Calculated properties

Task: estimate the DFT (r2SCAN) result for Y2Zn5Si (Cmcm, no. 63).
Answer: interband ε2 (3 eV) 16 and interband ε2 (5 eV) 8.6

Task: estimate the DFT (r2SCAN) result for ScAg2In (P6_3/mmc, no. 194).
Answer: field gradient Vzz (In) 17.4 ×10²¹ V/m², field gradient's asymmetry (In) 0.00, quadrupole coupling size (In) 324 MHz and highest NQR line (In) 54.1 MHz

Q: What does r2SCAN+rVV10 give for CsNaBr2 (P4/nmm)?
A: The energy of formation is -1.88 eV per atom.

Q: What does DFT (r2SCAN) give for KTlTeO3 (P-3)?
A: The electron density of states mass is 1.5 m_e, the effective density of conduction states at 300 K is 4.6e+19 per cm³, the distance to the next conduction band is 0.63 eV, the hole mass is 1.5 m_e, the hole density of states mass is 2.8 m_e and the effective density of valence states at 300 K is 1.2e+20 per cm³.